Simulation summary

SnIrTa in F$\bar{4}$3m was studied in HSE06 hybrid DFT (remark: without LO-TO splitting), where its maximum zone-center phonon frequency (no LO-TO splitting) equals 202 cm-1. Ga$_2$Al$_2$Ba in I4/mmm was studied in DFT (PBEsol), where its E$_{form}$ equals -0.41 eV atom⁻¹. Within MS-B86bl, Ir$_3$Mg in Imm2 (ε$_{biax}$ = -2.25% in the (001) plane) is found to have a density of states N(E) averaged over approximately E$_F$ ± 0.2 eV of 0.440 states/eV per atom, a ⟨v$_F$⟩ of 5.710 10⁵ m/s, a strain energy of 25.78 meV per atom and an average of the two in-plane principal stresses (tension taken as positive) of -13.45 GPa. Al$_5$InAs$_6$ in C222 was studied in DFT (PBEsol), where its static relative permittivity equals 12.3. FeLiSeS in I2$_1$2$_1$2$_1$ was studied in DFT (PBEsol) (remark: not the ground state; doubtful), where its bulk modulus B$_0$ equals 47 GPa. chalcopyrite AgGaS2 in I-42d was studied in HSE06 hybrid DFT, where its lowest optical phonon frequency at Γ (imaginary shown as negative) equals 40.41 cm-1. Within r2SCAN meta-GGA, HgZn4SSe4 in R3m (+1% biaxial strain in the (10-10) plane) is found to have a strain energy of 1.582 meV per atom and an average of the two in-plane principal stresses (tension taken as positive) of 1.079 GPa. Ti$_2$CS in R3m (fixed Hf$_2$CS cell) was studied in PBEsol+DMFT, where its maximum dynamically screened moment of a d shell in the paramagnetic state equals 0.020 μ_B, its largest instantaneous d-shell magnetic moment equals 1.549 μ_B and its m*/m$_{band}$ equals 1.158. Within r²SCAN+D3(BJ)-ATM, Al3Ga2NPAs3 in Cm is found to have an electron band mass of 0.15 m0. Cd2Zn2SeS3 in C2 (on the lattice of Mg2Zn2SeS3) was studied in DFT (PBEsol), where its lowest optical phonon frequency at Γ (imaginary shown as negative) equals 53.03 cm-1, its mean electronic dielectric constant ε$_∞$ equals 6.572 and its directionally averaged long-wavelength refractive index equals 2.563. anti-Ruddlesden–Popper Ca$_4$As$_2$O in I4/mmm (fixed Ca$_4$P$_2$O cell) was studied in DFT-LDA, where its calculated energy gap equals 0.88 eV. Dy$_2$O$_2$Se in P$\bar{3}$m1 was studied in DFT (PBEsol), where its density of states N(E) averaged over approximately E$_F$ ± 0.2 eV equals 2.490 states/eV per atom, its spin polarization near E$_F$ equals -99.97 % and its highest spin moment of any atom equals 4.803 μ_B. In the lab, Dy2O2Se (P-3m1) shows an ordered moment of 9 μB (for Dy, 1.5 K). Within r2SCAN meta-GGA, Zn$_3$Ag$_2$Pt in P4/mmm is found to have a density ρ of 11.14 g/cc, a ⟨d$_{NN}$⟩ of 2.701 Å, a cell length a of 2.888 Å, a c of 10.84 Å and an average Ag-site bond length (12 nearest neighbors) of 2.807 Å. Al$_3$As$_2$Sb in P3m1 (ε$_{biax}$ = +2% in the (0001) plane) was studied in r2SCAN meta-GGA (remark: without LO-TO splitting), where its maximum zone-center phonon frequency (no LO-TO splitting) equals 366 cm-1. NaZnCdAlSe3S in P1 was studied in r2SCAN meta-GGA, where its highest Γ-point phonon frequency of the simulation cell equals 422.9 cm-1 and its energy of mixing ΔE$_{mix}$ (reference states: NaCd$_2$AlSe$_3$S and NaZn$_2$AlSe$_3$S, both in space group Cm) equals -4.477 meV per atom. Within PBEsol+D3(BJ), TlKF2 in R-3m is found to have a volume of 19.1 Å^3/atom.